Calculated properties

the reaction C2H2* + O* → CHC* + OH* on Mo(321); harmonic transition-state theory on rev-vdW-DF2 (remark: this method missed its lab check on barriers); log10(k$_f$/s⁻¹) at 200 °C, per site at unit coverages -0.6; log10(k$_f$/s⁻¹) at 300 °C, per site at unit coverages 1.7; log10(k$_f$/s⁻¹) at 400 °C, per site at unit coverages 3.4; log10 of the reverse rate coefficient in s⁻¹ per surface site at 300 °C, for unit coverages of the reacting species 5.2
β-Si3N4(0001) with 6.0 NH2 and 6.0 NH per nm², band of the antisymmetric N-H stretch of weakly hydrogen-bonded NH2 bonded to Si (one mode per cell) at the reacting site before the step N-H* + SiH2I2 → N-SiH2I* + HI, 1.5 nm² cell; r2SCAN+rVV10 (remark: not checked against measurements); out-of-plane IR intensity per cell 3.7 km/mol
amorphous Ga-Zn-O with Ga:Zn = 2:1, Zn atom (bonded to 4 O; 3.23 Å from the defect) at an O vacancy holding one H (charge -1; as H on metal; the missing O was bonded to 2 Ga and 1 Zn; nearest metals Ga at 1.4 Å, Zn at 1.5 Å, Ga at 2.1 Å, Zn at 3.1 Å and Ga at 3.3 Å); LAK on r2SCAN geometries (remark: such values missed their lab check; a learned potential made the glass; metals trap two of the electrons, and in HSE06 such forms are almost never as stable as charge +1); nuclear quadrupole coupling constant C_Q of ⁶⁷Zn 25.2 MHz
hcp Ru Σ7 (21-30)[0001] symmetrical tilt grain boundary with Nb impurity, one solute atom per 0.61 nm²; DFT (r2SCAN) (remark: this method missed its lab check); minimum segregation energy over all sites, relative to a substitutional site in bulk Ru (negative if bound) -1.15 eV
amorphous SiOCN with 11% H (modelled as Si40O40N18C10H14), one Ne atom; r2SCAN+rVV10 (remark: not checked against measurements; the glass is a bond-switching model); solution energy E$_{sol}$ at the lowest-energy site (gas-phase reference, negative = bound, median over 5 simulation cells) -0.15 eV; ZPE-corrected solution energy at the most stable site (relative to the free gas, negative if bound, median of 5 cells) -0.14 eV
peroxide defect (q = +2) formed by hole self-trapping in amorphous Ga-Zn oxide with Ga:Zn = 1:1, on atoms within a few Å of an O site at the top of the valence band, originally bonded to Zn at 1.90 Å, Zn at 1.91 Å, Zn at 1.93 Å; hybrid DFT (HSE06) (remark: a learned potential made the glass; not checked against measurements, and a related check on crystals missed; a single hole may be bound too weakly; one site in one model); effective U of the defect -0.58 eV
gas-phase dissociative ionization e⁻ + GaMe2(iPr) → GaMe2 + iPr⁺ + 2 e⁻; r2SCAN-D4//ωB97X-D3(BJ) (remark: not checked against measurements); thermochemical threshold at 0 K 9.95 eV
baddeleyite (ZrO$_2$), substitutional As impurity at the O site (As$_{\mathrm{O}}$), charge 0, spin 1/2, on the O site with 3 Zr at a mean 2.09 Å, about C1 symmetry, nucleus: O with 4 Zr at 2.14 to 2.36 Å, 3.02 Å from the atom with the most spin; hybrid DFT (HSE06) (remark: this charge is never the stable one); p contribution to the site's PAW-sphere spin magnetisation 0.015 electrons
GaP, substitutional C impurity at the Ga site (C$_{\mathrm{Ga}}$), charge +1, no free-carrier scattering, 1e20 defects/cm³; HSE06 (partly with r2SCAN force constants) + T-matrix and Boltzmann transport (remark: the same calculation in r2SCAN missed its lab check on dopants that give free carriers; the defect's scattering is probably a little low); defect contribution to the mean phonon scattering rate at 0.5 THz 0.0096 ns⁻¹; defect contribution to the mean phonon scattering rate at 1 THz 0.17 ns⁻¹; defect contribution to the mean phonon scattering rate at 1.5 THz 1.1 ns⁻¹; defect contribution to the mean phonon scattering rate at 2 THz 4.7 ns⁻¹; defect contribution to the mean phonon scattering rate at 3 THz 35 ns⁻¹
second transition state in the aqueous oxidation of the Si-Si bond of SiH2(OH)-Si(GeH3)3 (a cluster model of SiGe) by H2O2, 3 further explicit waters, etchant at 1 mol/L, multistep oxidation; at this point: 2 H transfers; B3LYP-D4/C-PCM; Si–Si distance to the leaving group 2.387 angstrom; imaginary frequency (absolute value) 464 cm^-1
(111) intrinsic SF in a zincblende GaAs$_{0.25}$P$_{0.75}$ mixed crystal with randomly distributed alloy atoms, without segregation; PBEsol on r2SCAN geometries (remark: the same calculation in r2SCAN missed its lab check); stacking fault energy (SFE) 39.0 mJ/m²
amorphous In-Ga-Zn-O (In:Ga:Zn = 1:3:2), nearest metal to an H on metal at interstitial H (charge -1); LAK on r2SCAN geometries (remark: such values missed their lab check, which had only other elements; a learned potential made the glass; some sites include a lasting rearrangement of the glass; most sites probably have a lower form); unsigned ¹¹⁵In QCC (C_Q), avg. of 4 In sites 257 MHz; lowest absolute value of C_Q(¹¹⁵In) across 4 sites occupied by indium 79 MHz; maximum magnitude of the ¹¹⁵In quadrupolar coupling constant C_Q over 4 In sites 377 MHz; 1σ variation over 4 In sites in the unsigned ¹¹⁵In NMR quadrupolar coupling C_Q 129 MHz
a-SiO$_2$/a-InGaZnO$_4$ stack (model 2), O atom (bonded to 2 Si at 1.60 to 1.61 Å with an angle of 148°; 5.7 Å into the amorphous SiO2 from the interface) in a stack; HSE06 ΔSCF (remark: atoms' shifts narrowly missed their lab check; one small model of the interface; includes this model's interface dipole); O 1s core-electron binding energy shift (ΔCEBE), with the a-InGaZnO$_4$ interior average set to zero 1.83 eV
amorphous SiO$_2$ with 4.1 OH/nm², band of the rock of CH3 bonded to N (mixed with the antisymmetric deformation of CH3 bonded to N; the highest in wavenumber of 4 such; one mode per cell) at the reacting site after the step O-H* + O-Hf(C5H5)(NMe2)2* → (O)2Hf(C5H5)(NMe2)* + HNMe2 (earlier: HfCp(NMe2)3 binds at O-H and loses NMe2 as HNMe2), 1.5 nm² cell; DFT-PBEsol (remark: such values missed their lab check in r2SCAN+rVV10; one small patch, and a learned potential made the glass; the product may have lower forms); wave number (harmonic) 1212 cm^-1
bare Al(111), C atom (bonded to 2 H, C and S) of intact adsorbed EtSH, coverage 0.91 per nm²; r2SCAN+rVV10; length of the C–H bond 1.09 angstrom; C–C bond length 1.52 angstrom; length of the C–S bond 1.84 angstrom; height above the topmost non-hydrogen atom of the adsorbate-free surface 3.6 angstrom
ligand redistribution SiCl(CH$_3$)$_3$(g) + SiH$_2$Cl$_2$(g) → SiCl$_2$(CH$_3$)$_2$(g) + SiH$_2$ClCH$_3$(g); transition-state theory with Eckart tunneling on PW6B95-D3(BJ)//ωB97X-D3(BJ) (remark: not checked against measurements); decadic logarithm of the reaction rate constant in cm³ per molecule per second at 100 °C in the high-pressure limit -46.7; decadic logarithm of the reaction rate constant in cm³ per molecule per second at 200 °C in the high-pressure limit -40.1; decadic logarithm of the reaction rate constant in cm³ per molecule per second at 300 °C in the high-pressure limit -35.8; decadic logarithm of the reaction rate constant in cm³ per molecule per second at 400 °C in the high-pressure limit -32.8